DFT results

1. C10H10Br2N2Pd (space group C2/m), -2% biaxial strain in the (100) plane: r2SCAN+rVV10 cell volume per atom 11.6 Å³/atom